First-principles data

cubic ZnRh2Ge (Fm-3m, #225), (1 1 0) face, 4.2 Å slab by r2SCAN+D3(BJ)-ATM → density of electronic states g(E) within roughly 0.2 eV on either side of the Fermi level 0.512 states/eV per atom
tetragonal PtCo2Ti (P4/mmm, #123), neutral Co_Pt center, 32-atom supercell, elemental reference states by SOGGA (remark: doubtful: it includes the strain energy of another functional's geometry) → defect formation energy 1.35 eV
orthorhombic Ti2PbCaO6 (Amm2, #38), neutral O_i center, 40-atom supercell, elemental reference states by HSE06 (remark: doubtful: it includes the strain energy of another functional's geometry) → defect formation energy 1.40 eV
monoclinic NbP2 (C2/m, #12), (0 1 0) face, 8.1 Å slab by PBEsol (remark: doubtful) → E_vac − E_F 4.49 eV